An O atom (bonded to 2 In, 1 Ga and 1 Zn; 2.37 Å from the defect) at an O vacancy holding one H (charge -1; as H on metal; the missing O was bonded to 1 In, 2 Ga and 1 Zn; nearest metals Ga at 2.0 Å, Zn at 2.0 Å, Ga at 2.2 Å, In at 2.4 Å and Zn at 3.3 Å) in amorphous InGaZnO4 was studied in r²SCAN (remark: not checked against measurements; a learned potential made the glass; it may ionize in a larger cell; metals trap two of the electrons, and in HSE06 such forms are almost never as stable as charge +1; without the cell's charged background, about 0.2 eV higher per unit of positive charge; with the core hole its sign may differ), where its initial-state O 1s binding-energy shift (relative to its element's mean in the defect-free film) equals 0.14 eV and its initial-state O 1s binding-energy shift (relative to the same atom without the defect) equals -0.01 eV.